Simulation summary

We ran r²SCAN+rVV10 with dielectric-dependent hybrid r²SCAN band edges on I-42d ZnGeP2(110) on I-42d CuInS2(110) (remark: not checked against measurements) and found that its valence offset (film less substrate) is 0.08 eV and its conduction offset (film less substrate) is 0.80 eV.

When tetragonal InGaAs₂ (112) [zincblende (110)] with a tetragonal ZnSnAs₂ (110) overlayer, lattice match 2 is calculated with HSE06 (remark: not checked against measurements), the valence offset (film less substrate) is 0.01 eV and the conduction offset (film less substrate) is 0.09 eV.

We ran r²SCAN+rVV10 with HSE06 band edges on monoclinic CaGa₄O₇ (110) with a trigonal Er₂O₂Se (011̄1) overlayer (remark: 4f levels left out) and found that its valence offset (film less substrate) is 2.63 eV and its conduction offset (film less substrate) is 1.12 eV.

We ran r²SCAN+rVV10 with HSE06 band edges on cubic InAs (100) with an orthorhombic RuP₂ (101) overlayer and found that its valence offset (film less substrate) is -0.09 eV and its conduction offset (film less substrate) is 0.67 eV.

When cubic BeSe (111)A with a rhombohedral NiBr₂ (0001) overlayer is calculated with r²SCAN+rVV10 with HSE06 band edges, the valence offset (film less substrate) is -1.80 eV and the conduction offset (film less substrate) is -1.86 eV.

When ferroelectric orthorhombic HfO₂ (110) with a half-Heusler LiAlGe (110) overlayer is calculated with r²SCAN+rVV10 with HSE06 band edges, the valence offset (film less substrate) is 4.38 eV and the conduction offset (film less substrate) is -1.34 eV.

When cubic SiGe (110) with a cubic AlAs (110) overlayer is calculated with r²SCAN+rVV10 with HSE06 band edges (remark: not checked against measurements), the valence offset (film less substrate) is -0.97 eV and the conduction offset (film less substrate) is 0.00 eV.

When rhombohedral Bi₂GeTe₄ (0001) with a trigonal Mg₄Ta₂O₉ (0001) overlayer is calculated with r²SCAN+rVV10 with HSE06 band edges, the valence offset (film less substrate) is -0.73 eV.

When cubic Sc₄C₃ (110) with a trigonal MgI₂ (0001) overlayer is calculated with r²SCAN+rVV10 with HSE06 band edges, the valence offset (film less substrate) is -4.21 eV and the conduction offset (film less substrate) is -1.04 eV.

We ran r²SCAN+rVV10 with HSE06 band edges on fluorite CaF₂ (111) with a tetragonal Ca₄As₂O (001) overlayer and found that its valence offset (film less substrate) is 6.14 eV and its conduction offset (film less substrate) is -1.50 eV.

We ran HSE06 on tetragonal ZnSnAs₂ (100) with a zinc-blende BeTe (100) overlayer, lattice match 3 (remark: not checked against measurements) and found that its valence offset (film less substrate) is -0.14 eV and its conduction offset (film less substrate) is 1.58 eV.

We ran r²SCAN+rVV10 with HSE06 band edges on cubic PbTiO₃ (110) with an orthorhombic MoO₃ (100) overlayer and found that its valence offset (film less substrate) is -2.84 eV and its conduction offset (film less substrate) is -2.35 eV.

When cubic Si (110) with a cubic La₂Hf₂O₇ (110) overlayer is calculated with r²SCAN+rVV10 with HSE06 band edges, the valence offset (film less substrate) is -3.13 eV and the conduction offset (film less substrate) is 1.65 eV. In the lab, the interface of Si with La2Hf2O7 shows a valence band offset of 2.4 eV (Si's edge is the higher, film, internal photoemission) and a conduction band offset of 2.1 eV (in size, film, internal photoemission).

When tetragonal Rb₂HgO₂ (001) with a cubic AlAs (100) overlayer is calculated with r²SCAN+rVV10 with HSE06 band edges, the valence offset (film less substrate) is 2.94 eV and the conduction offset (film less substrate) is 1.52 eV.

When P-3m1 CaCd2Sb2(0001) on R-3c FeBO3(0001) is calculated with r²SCAN+rVV10 with HSE06 band edges, the valence offset (film less substrate) is 3.10 eV and the conduction offset (film less substrate) is -0.05 eV.

When cubic Lu₂O₃ (110) with a rhombohedral RbErO₂ (101̄4) overlayer is calculated with r²SCAN+rVV10 with HSE06 band edges (remark: 4f levels left out), the valence offset (film less substrate) is 0.56 eV and the conduction offset (film less substrate) is -0.06 eV.

We ran r²SCAN+rVV10 with dielectric-dependent hybrid r²SCAN band edges on tetragonal ZnGeAs₂ (110) with a zinc-blende BeTe (110) overlayer, lattice match 4 (remark: this method missed its lab check) and found that its valence offset (film less substrate) is -0.54 eV and its conduction offset (film less substrate) is 1.21 eV.

We ran r²SCAN+rVV10 with HSE06 band edges on trirutile Bi₂MgO₆ (110) with an orthorhombic BaTiO₃ (010) overlayer and found that its valence offset (film less substrate) is 0.34 eV and its conduction offset (film less substrate) is 2.79 eV.

We ran r²SCAN+rVV10 with HSE06 band edges on orthorhombic Y₃GaO₆ (110) with a monoclinic AlNbO₄ (201̄) overlayer and found that its valence offset (film less substrate) is -0.39 eV and its conduction offset (film less substrate) is -0.70 eV.

When P63/mmc BN(0001) on C2/c Nb2O5(001) is calculated with r²SCAN+rVV10 with HSE06 band edges, the valence offset (film less substrate) is 2.49 eV and the conduction offset (film less substrate) is 3.90 eV.

When TiO₂ (101) (I4₁/amd) with a rhombohedral GeSb₂Te₄ (0001) overlayer is calculated with r²SCAN+rVV10 with HSE06 band edges, the valence offset (film less substrate) is 3.40 eV.

When F-43m GaN(100) on F-43m SiC(100), fit 2 is calculated with r²SCAN+rVV10 with dielectric-dependent hybrid r²SCAN band edges, the valence offset (film less substrate) is -0.48 eV. In the lab, the interface of GaN with SiC shows a valence band offset of 0.48 eV (in size, (0001) face, type II, capacitance-voltage).

We ran r²SCAN+rVV10 on tetragonal InGaAs₂ (112) [zincblende (110)] with a tetragonal CuGaTe₂ (110) overlayer, lattice match 2 (remark: not checked against measurements) and found that its valence offset (film less substrate) is 0.40 eV and its conduction offset (film less substrate) is 0.77 eV.

When tetragonal ZnSiAs₂ (110) with a tetragonal Ga₂AsP (100) [zincblende (110)] overlayer is calculated with r²SCAN+rVV10 (remark: not checked against measurements), the valence offset (film less substrate) is -0.07 eV and the conduction offset (film less substrate) is 0.00 eV.

When rhombohedral ScAlCO (011̄2) with a tetragonal SnO₂ (110) overlayer is calculated with r²SCAN+rVV10 with HSE06 band edges, the valence offset (film less substrate) is -2.96 eV and the conduction offset (film less substrate) is -1.27 eV.

We ran r²SCAN+rVV10 with HSE06 band edges on hexagonal Li₃P (0001) with a cubic Si (111) overlayer and found that its valence offset (film less substrate) is 0.49 eV and its conduction offset (film less substrate) is 0.32 eV.

When rhombohedral Sr₂NI (0001) with an InSe (0001) (P6̄m2) overlayer is calculated with r²SCAN+rVV10 with HSE06 band edges, the valence offset (film less substrate) is 0.41 eV and the conduction offset (film less substrate) is -1.29 eV.

When P21/m Bi2In4S9(100) on Pm-3m LaAlO3(110) is calculated with r²SCAN+rVV10 with HSE06 band edges, the valence offset (film less substrate) is 1.23 eV and the conduction offset (film less substrate) is -1.33 eV.

When P4mm PbTiO3(100) on P21/c As2S3(010) is calculated with r²SCAN+rVV10 with HSE06 band edges, the valence offset (film less substrate) is 0.57 eV and the conduction offset (film less substrate) is 0.72 eV.

When orthorhombic SrCaSi (001) with an orthorhombic SrCO₃ (100) overlayer is calculated with r²SCAN+rVV10 with HSE06 band edges, the valence offset (film less substrate) is -4.62 eV and the conduction offset (film less substrate) is 0.94 eV.

We ran r²SCAN+rVV10 with HSE06 band edges on Fm-3m CaF2(110) on Fm-3m Mg2Sn(110) and found that its valence offset (film less substrate) is -7.85 eV and its conduction offset (film less substrate) is 1.60 eV.

We ran r²SCAN+rVV10 with HSE06 band edges on cubic InSb (100) with a cubic CdTe (100) overlayer, lattice match 2 and found that its valence offset (film less substrate) is -0.44 eV. In experiments on the interface of InSb with CdTe, the valence band offset is 0.87 eV (in size, (100) face, room temperature deposit, not ordered, abrupt interface, soft X-ray photoemission).